RPBE//rev-vdW-DF2 predicts that CH3OH* → CH3* + OH* over Ru(10-15) precovered with 4-isopropyltoluene at 0.6 nm⁻² (1.69 nm² cell, cymene: p-cymene) (remark: the search may have missed a lower arrangement of the layer; the clean surface was searched harder than the layer; the clean surface's cell may differ in width) has an energy of the transition state less that on the clean surface, both relative to the gas of 0.34 eV. rev-vdW-DF2 predicts that the reaction Mo(PhEt)2* → Mo(cyclo[C(CHCH3)CHCHCHCHCH])(PhEt)* + H* on Mo(110) precovered with 9.1 CO per nm² (1.75 nm² cell, PhEt: ethylbenzene) (remark: this method missed its lab check on clean surfaces' barriers; it binds differently on the clean surface) has an energy of the transition state less that on the clean surface, both relative to the gas of 0.42 eV. optB88-vdW//rev-vdW-DF2 predicts that the elementary step BH3(ad) → BH2(ad) + H(ad) on acac-modified Rh(211) (ligand density 1.7 nm⁻²) (1.78 nm² cell, acac: acetylacetonate) (remark: the same calculation in rev-vdW-DF2 missed its lab check on clean surfaces' barriers; the clean surface's cell may differ in width) has an energy of the transition state less that on the clean surface, both relative to the gas of -0.01 eV.